{"compound": "P substituting for Si at the coincidence interface of C54 TiSi2(001) with N-terminated TiN(111)", "system": "substituting on the most open Si site, one solute atom per 1.38 nm², matched at 7:19 surface cells, rotated by 4.2°, TiN strained by -3.1% and -3.6%, with a the shortest axis and c the longest", "method": "DFT-r2SCAN", "remark": "not checked against measurements; an idealized interface, with no sites tried inside the TiN; may depend strongly on the coverage", "segregation energy from substitutional solution in the TiSi2 bulk (negative when the solute is bound) [eV]": 0.51}
{"compound": "Mg substituting for Ti at the coincidence interface of C54 TiSi2(001) with Si-terminated 3C-SiC(111)", "system": "substituting for Ti 1.2 Å from the interface plane, one solute atom per 0.59 nm², matched at 3:7 surface cells, rotated by 10.7°, SiC strained by 1.6% and 1%, with a the shortest axis and c the longest", "method": "DFT-r2SCAN", "remark": "not checked against measurements; an idealized interface, with no sites tried inside the SiC", "segregation energy from substitutional solution in the TiSi2 bulk (negative when the solute is bound) [eV]": -1.28}